DFT results

an optimally tuned hybrid (PBE-based) predicts that 15R-SiC (R3m) has a calculated Eg^dir − Eg (optimally tuned hybrid) of 1.29 eV, a tuned percentage of short-range HF exchange of 25.3 % and a spatial spread of the Wannier orbital on which the hybrid functional is tuned of 2.06 Å².
an optimally tuned hybrid (PBE-based, with a spin-orbit correction) predicts that Ga2Te3 (Cc) has a calculated Eg^dir − Eg (optimally tuned hybrid) of 0.21 eV.
an optimally tuned hybrid (PBE-based, with a spin-orbit correction) predicts that GaTe (#166) has a calculated Eg^dir − Eg (optimally tuned hybrid) of 0.45 eV.
an optimally tuned hybrid (PBE-based, with a spin-orbit correction) gives ordered Hg0.2Zn0.8Te (#160) a calculated Eg^dir − Eg (optimally tuned hybrid) of 0.00 eV.
an optimally tuned hybrid (PBE-based, with a spin-orbit correction) predicts that 2H-WS2 (#194) has a calculated Eg^dir − Eg (optimally tuned hybrid) of 0.67 eV.
an optimally tuned hybrid (PBE-based, with a spin-orbit correction) gives pyrochlore Y2Ge2O7 (#227) a calculated Eg^dir − Eg (optimally tuned hybrid) of 0.10 eV.
an optimally tuned hybrid (PBE-based, with a spin-orbit correction) gives β-PbO a calculated Eg^dir − Eg (optimally tuned hybrid) of 0.39 eV.
an optimally tuned hybrid (PBE-based) gives Si3O6S (P21) a calculated Eg^dir − Eg (optimally tuned hybrid) of 0.00 eV, a tuned percentage of short-range HF exchange of 27.3 % and a spatial spread of the Wannier orbital on which the hybrid functional is tuned of 1.32 Å².